Crystal  Symmetry  Theory  Remark  Calculated smallest direct band-gap energy Eg,dir [eV]
Br6 Er1 Na3  C2, #5  HSE06 hybrid DFT  4f levels left out  5.81